DFT results

DFT-PBE predicts that a neutral Mn-on-Zr antisite defect (Mn_Zr) (13-fold site) in zirconium manganese telluride (Zr6MnTe2) (P31m) (27 atoms per supercell) has a density of states within about 0.4 eV of the Fermi level of 0.871 states/eV per atom, a spin polarisation near the Fermi level of -6.33 %, a net spin moment of the cell of 8.023 μB and a largest spin moment on one atom of 3.732 μB.

optB88-vdW gives calcium copper oxide (CaCuO2) (P4/mmm) a density of states within about 0.4 eV of the Fermi level of 0.166 states/eV per atom.

DFT (LDA) predicts that a neutral Zr vacancy (V_Zr) (site 2 of 3) in ordered Ti0.25Zr0.75S0.25Se1.75 (P3m1) (36 atoms per supercell) has a density of states within about 0.4 eV of the Fermi level of 0.456 states/eV per atom.

BLYP gives Bi substituting for Ru in RuIrO4 (P-421m) (1 in 4) a density of states within about 0.4 eV of the Fermi level of 0.608 states/eV per atom.

MS2 predicts that TiNb3C2N2 (P3m1) has a density of states within about 0.4 eV of the Fermi level of 0.508 states/eV per atom.

DFT-PBEsol gives a neutral Al vacancy (site 3 of 5) in WMoAl10 (P312) (36-atom cell) a density of states within about 0.4 eV of the Fermi level of 0.284 states/eV per atom.

LAK predicts that nickeline (NiAs) has a density of states within about 0.4 eV of the Fermi level of 0.464 states/eV per atom.

DFT-PBEsol predicts that a neutral Si vacancy (V_Si) (site 2 of 2) in ordered Hf0.125Ti0.875Si (Fmmm) (32 atoms per supercell) has a density of states within about 0.4 eV of the Fermi level of 0.667 states/eV per atom.

LDA (VWN) gives MoTe2 (P21/m) a density of states within about 0.4 eV of the Fermi level of 0.376 states/eV per atom.

PBE+D3(BJ) predicts that a neutral Cu interstitial in 1T-TiS2 (P-3m1) (27-atom cell) (remark: doubtful) has a density of states within about 0.4 eV of the Fermi level of 0.274 states/eV per atom.

DFT-PBEsol gives the neutral Ga self-interstitial (Ga_i) in gallium niobium selenide (GaNb4Se8) (F-43m) (26 atoms per supercell) a density of states within about 0.4 eV of the Fermi level of 0.401 states/eV per atom.

rev-vdW-DF2 gives substitutional Mo on the Ti site (Mo_Ti) in rock-salt TiC (1 in every 16 substituted) a density of states within about 0.4 eV of the Fermi level of 0.234 states/eV per atom.

DFT (r2SCAN) gives GeSi4C (P3m1) a density of states within about 0.4 eV of the Fermi level of 0.106 states/eV per atom.

DFT-PBEsol predicts that hafnium cobalt nickel silicide (HfCoNiSi2) (I-4m2) has a density of states within about 0.4 eV of the Fermi level of 0.629 states/eV per atom, a spin polarisation near the Fermi level of 1.23 % and a largest spin moment on one atom of 0.358 μB.

DFT (LDA) gives substitutional H on the C site (H_C) in Si4GeC3 (P-43m) (8.33% H doping) a density of states within about 0.4 eV of the Fermi level of 0.071 states/eV per atom.

LAK predicts that Ga substituting for Ge in W2GeSi3 (Cm) (25% Ga) has a density of states within about 0.4 eV of the Fermi level of 0.185 states/eV per atom.